Simulation summary

According to HLE16, Cs4TlBr5 [I4] (remark: doubtful) has a m_h* (harmonic average over directions) of 4.057 m0.

At the DFT-PBEsol level, MoCo8 [I4/mmm] shows a density of electronic states g(E) within roughly 0.2 eV on either side of the Fermi level of 1.255 states/eV per atom, a spin polarization near the Fermi level of -52.68 %, a Hill shear modulus of 122.3 GPa, a VRH Young's modulus of 315.4 GPa, an elastic stiffness c11 of 443.5 GPa and an elastic stiffness c12 of 95.37 GPa.

According to DFT-r2SCAN, RbCsHCl [No. 160] (-0.8% (0001) biaxial strain) has a ΔE vs. the undeformed cell of 0.259 meV/atom and an average in-plane normal stress (+ tensile, − compressive) of -0.150 GPa.

According to DFT-HSE06, AlCuRuPt [No. 131] (remark: doubtful) has a minimum optical phonon frequency ω_min at the Γ point (imaginary modes negative) of 86.02 cm-1.

At the PET-OMat-S (machine-learned potential) level, Mg3HgSe4 [No. 215] (remark: without LO-TO splitting) shows an ω_max(Γ) of 284 cm-1.

According to DFT-HSE06, Sn4PdCo2 [No. 166] has a calculated E_g of 0.00 eV.

According to DFT-PBEsol, Zn5Hf [No. 65] has a V/N of 15.1 Å³/atom.

At the MACE-MPA-0 (machine-learned potential) level, In3AgAs2S2 [No. 115] shows a formation enthalpy of -0.32 eV/atom.

According to PET-OMAD-S (machine-learned potential), MgCuZn [I4mm] has a minimum optical phonon frequency ω_min at the Γ point (imaginary modes negative) of 156.7 cm-1.

At the vdW-DF-cx level, InPCl6 [No. 149] (remark: without LO-TO splitting) shows an ω_max(Γ) of 346 cm-1.

At the r²SCAN-L level, SnTi2CaSrO8 [No. 8] shows a V/N of 13.5 Å³/atom.

At the DFT-PBEsol level, AlGa2InAs4 [No. 38] shows a V/N of 24.0 Å³/atom.

According to DFT-r2SCAN, Na2BrCl [Cmmm] has a relative permittivity ε_r (electronic contribution, averaged over directions) of 2.092 and a directionally averaged long-wavelength refractive index of 1.446.

At the DFT-HSE06 level, SnCoSi [No. 11] shows a calculated E_g of 0.00 eV.

At the DFT-HSE06 level, alpha-ThSi2-type lanthanum digermanide (under uniaxial strain of +0.5% in the [001] direction) shows a minimum optical phonon frequency ω_min at the Γ point (imaginary modes negative) of 62.63 cm-1.

According to revTPSS, In2Ge2ScGaS6 [No. 5] has a calculated min. direct gap of 0.858 eV.

According to r²SCAN+SOC, BiCu2LiS4 [No. 121] has a density of electronic states g(E) within roughly 0.2 eV on either side of the Fermi level of 0.418 states/eV per atom.

According to DFT-PBEsol, Cd2MgBeTeSe3 [No. 8] has a bulk modulus K of 52 GPa.

At the DFT-HSE06 level, GaBP2 [No. 156] (+1.5% (0001) biaxial strain) shows a unit-cell parameter a of 3.558 angstrom, a length of lattice vector c of 11.81 angstrom, a mass per unit volume of 3.657 g/cm³, an average nearest-neighbor distance of 2.110 angstrom, a minimum first-shell distance around P of 1.977 angstrom and a maximum distance from P to its first-shell neighbors of 2.356 angstrom.

According to DFT-HSE06, SiSn [No. 51] has a calculated min. direct gap of 0.273 eV.

According to HSE12s, SnAl4Pt [No. 123] (remark: without LO-TO splitting) has an ω_max(Γ) of 360 cm-1.

According to PBEsol+DMFT, titanium monosulfide [No. 187] has a largest persistent d-electron local moment in the paramagnet of 0.067 μ_B, a highest instantaneous on-site magnetic moment of the d electrons of 1.576 μ_B and an effective mass enhancement of 1.241.

According to DFT (LDA), Cu6Tl2Se3S [No. 8] (remark: doubtful: the cell and its end members may not have kept one structure) has a ΔE_mix vs. C2/m TlCu3Se2 and C2/m TlCu3S2 of 4.118 meV/atom.

According to PBEsol+DMFT, Ga3NiCu2Zr3 [No. 189] has a largest persistent d-electron local moment in the paramagnet of 0.010 μ_B, a highest instantaneous on-site magnetic moment of the d electrons of 1.010 μ_B and an effective mass enhancement of 1.017.

According to DFT-HSE06, YCuSe2 [R-3m] has a minimum optical phonon frequency ω_min at the Γ point (imaginary modes negative) of 62.61 cm-1.

According to PET-OMat-S (machine-learned potential), RhNaS2 [No. 164] has an elastic stiffness c44 of 24.81 GPa, a polycrystalline Poisson's ratio ν (Hill average) of 0.283, a polycrystalline longitudinal sound velocity of 5.119 km s⁻¹, a polycrystalline transverse sound velocity of 2.814 km s⁻¹ and a Debye temperature derived from elastic moduli of 355.0 K.

At the MACE-MPA-0 (machine-learned potential) level, GaAu2Y3 [No. 123] (under uniaxial strain of -0.75% in the [100] direction) (remark: without LO-TO splitting) shows an ω_max(Γ) of 145 cm-1.

At the M06-SX level, ZrGeO4 [I41md] shows a calculated min. direct gap of 4.437 eV.

At the DFT-r2SCAN level, Mg4CsPAs2 [No. 123] (+2% (100) biaxial strain) shows a length of lattice vector c of 10.94 angstrom, a mass per unit volume of 3.127 g/cm³, an average nearest-neighbor distance of 2.796 angstrom, a minimum first-shell distance around P of 2.752 angstrom, a maximum distance from P to its first-shell neighbors of 2.783 angstrom and a strain perpendicular to the (100) plane of -0.525 %.

At the HSE12s level, GaCuPdIr [No. 216] (under an applied pressure of 5 GPa) shows a V/N of 13.1 Å³/atom.

According to DFT-r2SCAN, Mg2Cd3S5 [R-3m] has a unit-cell parameter a of 3.790 angstrom, a length of lattice vector c of 46.48 angstrom, a mass per unit volume of 4.707 g/cm³, an average nearest-neighbor distance of 2.663 angstrom, a minimum first-shell distance around Mg of 2.631 angstrom and a maximum distance from Mg to its first-shell neighbors of 2.632 angstrom.

According to DFT (LDA), ZnSc2 [No. 139] has a minimum optical phonon frequency ω_min at the Γ point (imaginary modes negative) of 165.0 cm-1.